Compound, Space group, Case, Method, Remark, Result, measured
Sc2Ir2Al, Immm, -, DFT (r2SCAN), -, formation energy -1.0 eV/atom, -
BaSiO3, "P2_1/c, #14", -, DFT (r2SCAN), -, volume per atom 15 Å^3/atom, -
Mg2ZrN2, P-3m1, -, r2SCAN+rVV10, -, sliding barrier ΔE_slide 6.26 meV/Å²; sliding barrier ΔE_slide (larger value if there are two inequivalent gaps) 6.26 meV/Å², -
Bi2AsSe2, C2/m, -, r2SCAN+rVV10, -, magnetization M 0.0 μB per atom, -
scheelite-type ErVO4, -, -, r2SCAN+rVV10, -, elastic shear modulus 69 GPa; Young's modulus 183 GPa, -
Bi2Ge3Te6, "R3m, #160", "neutral V_Ge, Ge-rich conditions", r2SCAN+rVV10, -, formation energy E_f -0.2 eV, -
OsMo17N36, "Cm, #8", -, hybrid DFT (HSE06), -, calculated energy band gap 0.5 eV, -
TiO2-II, Pbcn, -, hybrid DFT (HSE06), -, calculated direct gap E_g^dir 4.27 eV, "TiO2 (anatase, I41/amd): smallest direct gap = 3.5 eV"
Zr3C2N, "P-3m1, #164", S_i, DFT (r2SCAN), -, volume occupied by a single inserted S atom 21.5 Å³; change in the cell's net magnetic moment due to a single sulfur interstitial 0.00 μB, -
(170)-oriented SrAuIn2 surface, "Cmcm, #63", -, DFT (r2SCAN), -, surface energy per unit area 0.7 J m⁻², -
BiIn3Te4, I4/mmm, (001) surface, DFT (r2SCAN), -, adsorption energy of intact H2O (r²SCAN) -0.27 eV, -
(010)-oriented ordered Zn2W0.875Mo0.125O4 surface, "C2, #5", -, r2SCAN+U, -, surface energy per unit area 0.3 J m⁻², -
Sc2InN, "P6_3/mmc, #194", NM calculation, DFT (r2SCAN), -, volume per atom 17 Å^3/atom, -
YAgGa, "C2/m, #12", -, DFT (r2SCAN), -, volume per atom 21 Å^3/atom, -
TiMnFe4, P-3m1, -, DFT (r2SCAN), -, volume per atom 13 Å^3/atom, -
Sn16PoS31, R3m, -, DFT (r2SCAN), -, density 4.45 g/cm^3; ΔE vs. competing phases 17 meV/atom; E_coh 3.50 eV/atom, -
CsDyZnTe3, "Cmcm, #63", -, r2SCAN+rVV10, -, incompressibility 23 GPa, -
Sc4BiS2, "Pnma, #62", -, r2SCAN+rVV10, the magnetic order is undecided, largest atomic magnetic moment 0.09 μB; volume magnetization μ_0M 0.04 T; magnitude of the spin polarization at the Fermi level 21 %, -
Ag2In2Se3S, C2, Cd on In's site, a hydrogen-like model (on r2SCAN+rVV10's band mass), a hydrogen-like estimate, "acceptor ionization energy ΔE_A from the valence band edge 0.04 eV; trap depth of the deepest defect level, relative to the nearest band edge 0.04 eV", -
NiSi3P4, "I-42m, #121", -, hybrid DFT (HSE06), -, calculated direct gap E_g^dir 1.00 eV, -
Zr3ZnGa3, "Cmcm, #63", -, DFT (r2SCAN), -, formation energy -0.6 eV/atom, -
Ti6WRh5, "Cmmm, #65", -, DFT (r2SCAN), -, density 9.18 g/cm^3; ΔE vs. competing phases 9 meV/atom; E_coh 5.97 eV/atom; electronic DOS g(E_F) 0.93 per eV per atom, -
CsYZnTe3, "Cmcm, #63", -, hybrid DFT (HSE06), -, calculated direct gap E_g^dir 2.19 eV; calculated band gap including spin-orbit coupling 1.93 eV, -
(310)-oriented CdIn2Se2S2 surface, "F-43m, #216", -, DFT (r2SCAN), -, surface energy per unit area 0.5 J m⁻², -